Computed values

amorphous phase of In-Ga-Zn-O with 1:3:2 cation stoichiometry, O atom (bonded to 1 In and 2 Ga; 2.45 Å from the defect) at an O vacancy holding one H (charge -1; as H on metal; the missing O was bonded to 2 In and 1 Ga; nearest metals Ga at 1.8 Å, In at 1.8 Å, In at 2.0 Å, Ga at 3.2 Å and Ga at 3.2 Å) by HSE06 on r2SCAN geometries (remark: such values missed their lab check; a learned potential made the glass; it may ionize in a larger cell; metals trap two of the electrons, and in HSE06 such forms are almost never as stable as charge +1) -> quadrupole coupling C_Q of ¹⁷O 5.93 MHz
the reaction SiH3OC(CH3)(CHC(CH3)(O))* → SiH2OC(CH3)(CHC(CH3)(O))* + H* on Ru/Si-terminated CsCl-type RuSi(110) by harmonic transition-state theory on rev-vdW-DF2 (remark: this method missed its lab check on barriers; it probably has a faster way to split) -> log10 of the backward rate constant in s⁻¹ (300 °C, per site at unit coverages) 10.1, log10 of the reaction probability per collision from the gas (300 °C) 0.0
amorphous ternary oxide containing indium and zinc in a mole ratio of 1 to 3, In atom (bonded to 5 O; 3.95 Å from the defect) at interstitial H (charge -1; as H on metal; nearest metals Zn at 1.7 Å, Zn at 1.8 Å, In at 2.7 Å, Zn at 2.7 Å and Zn at 2.9 Å) by DFT-r2SCAN (remark: such values missed their lab check, which had only other elements; a learned potential made the glass; usually not the lowest form at this charge) -> quadrupole coupling C_Q of ¹¹⁵In -176 MHz, field-gradient asymmetry η 0.44
wurtzite AlN with Si on 6.25% of the cation sites and compensating vacancies on 2.08% of the cation sites, (0001) film at +1% biaxial strain, one quasi-random Al44Si3N48 cell by DFT-r2SCAN (remark: the same calculation in r2SCAN+rVV10 missed its lab check) -> electromechanical coupling kt² 8.5 %